1. LiFeAsO4 [C2221]: a learned potential, Reuss's bound at 300 K, on a structure that the potential relaxed and DFT didn't Reuss-averaged bulk modulus BR at 300 K (ML potential) 41.4 GPa
2. MgTiO2 [P63/mmc]: a learned potential, Reuss's bound at 300 K, on a structure that the potential relaxed and DFT didn't Reuss-averaged bulk modulus BR at 300 K (ML potential) 201.3 GPa
3. MoTcP2 [P-6m2]: a learned potential, Reuss's bound at 300 K, on a structure that the potential relaxed and DFT didn't Reuss-averaged bulk modulus BR at 300 K (ML potential) 224.9 GPa